Simulation summary

r2SCAN+rVV10 gives Ca$_2$ClI$_3$ [C2/m] an electric field gradient V$_{zz}$ at Cl of -2.80 ×10²¹ V/m², an EFG asymmetry parameter η at the Cl site of 0.40, a Cl NQCC (absolute value) of 5.54 MHz and a highest nuclear quadrupole resonance frequency of chlorine of 2.84 MHz. r2SCAN predicts that Ra$_2$NpCmO$_6$ [C2/m] has a cell volume per atom of 17.5 Å^3/atom. r2SCAN predicts that Ca$_2$Ga$_6$Ru [P$\bar{3}$m1] has an absorption cross section per particle volume (C$_{abs}$/V) for a small sphere immersed in water, 400 to 700 nm of 15 μm²/μm³ and an absorption cross section per particle volume (C$_{abs}$/V) for a small sphere immersed in water, 700 to 1350 nm of 3.4 μm²/μm³. r2SCAN gives Cu$_2$Zn$_9$Zr$_3$ [Immm] a width of the hyperbolic region of 0.00 eV and an interband ε$_2$ averaged over 800–2500 nm of 40. r2SCAN+U predicts that potassium tetrafluorocobaltate(II) [C2/m] has an average net Bader charge per K atom of 0.89 e, an average net Bader charge per Co atom of 1.53 e and an average net Bader charge per F atom of -0.83 e. r2SCAN predicts that N$_2$SiYb [P2$_1$/c] has an E$_{form}$ of -1.38 eV/atom. r2SCAN predicts that AsNbPd$_5$ [P4/mmm] has a first-neighbor distance r(Pd–As) of 2.54 Å, a first-neighbor distance r(Nb–Pd) of 2.79 Å and a minimum Pd–Pd interatomic distance of 2.79 Å. r2SCAN+SOC predicts that AlInS$_3$ [P6$_1$] has a band gap E$_g$ including spin-orbit coupling (r2SCAN) of 2.89 eV. r2SCAN gives tripotassium phosphate [Pnma] an elastic stiffness constant C$_{44}$ of 25.0 GPa, an elastic stiffness constant C$_{55}$ of 21.9 GPa and an elastic stiffness constant C$_{66}$ of 26.9 GPa. r2SCAN predicts that Fe5ZnGa2 [I4/mmm] has a bare conduction-electron plasma energy E$_p$ of 4.75 eV, an energy of the lowest-lying plasmon of 17.31 eV, a LSPR quality factor −ε′/ε″ (λ = 633 nm) of 0.26, a solar absorptance α$_s$ (opaque) of 37 %, a T$_{lum}$ (film thickness 10 nm) of 25 % and a width of the hyperbolic region of 0.00 eV. r2SCAN+rVV10 gives Pt$_2$RhTe$_6$ [C2/m] an ε″ (interband, 3 eV) of 13 and an ε″ (interband, 5 eV) of 8.6. r2SCAN predicts that CoCuHf$_4$ [P4/mmm] has an average net Bader charge per Hf atom of 0.62 e, an average net Bader charge per Co atom of -1.32 e and an average net Bader charge per Cu atom of -1.18 e.